Within HSEsol, a neutral S vacancy in WSTe [P6̄m2] (periodic cell with 24 atoms) (remark: doubtful: the step to a band edge, which was taken from another method's bands, may not hold here) is found to have a calculated HOMO-LUMO gap of 0.000 eV. Within DFT (r2SCAN), InAs is found to have a calculated HOMO-LUMO gap of 0.079 eV. SnGeSSe [R3m] was studied in LAK, where its calculated HOMO-LUMO gap equals 0.197 eV. O at the N position in Al₂NP [R3m] (25% O substitution) was studied in PBE+D3(BJ), where its calculated HOMO-LUMO gap equals 0.000 eV. Cd₃SSeTe [P3m1] was studied in PBE+D3(BJ), where its calculated HOMO-LUMO gap equals 0.000 eV. Within PW91, a neutral Zr vacancy in ZrGeTe₄ [Cmc2₁] (periodic cell with 36 atoms) is found to have a calculated HOMO-LUMO gap of 0.000 eV. Cu at the Zn position in Mg₅ZnO₆ [P2/m] (substitution level 1/4) was studied in revPBE+D3(BJ), where its calculated HOMO-LUMO gap equals 1.974 eV. KCd4P3 [R-3m] (under -3% of biaxial strain in the (0001) plane) was studied in DFT-LDA, where its calculated HOMO-LUMO gap equals 0.000 eV. InGa₂AlSb₄ [Pmm2] was studied in AM05, where its calculated HOMO-LUMO gap equals 0.197 eV. Within HSE06@PBE, a neutral Sn antisite on the Cd site in CdSnO₃ [C2/m] (periodic cell with 30 atoms) is found to have a calculated HOMO-LUMO gap of 0.994 eV. Within DFT (PBEsol), Cu substituting for Zn (site 2 of 2) in MgZn4O5 [I4/mmm] (1 in 20) is found to have a calculated HOMO-LUMO gap of 0.065 eV. P substituting for Ge (site 1 of 2) in 4H-Ge [P63/mmc] (1 in 32) was studied in GFN1-xTB (tight binding), where its calculated HOMO-LUMO gap equals 0.000 eV.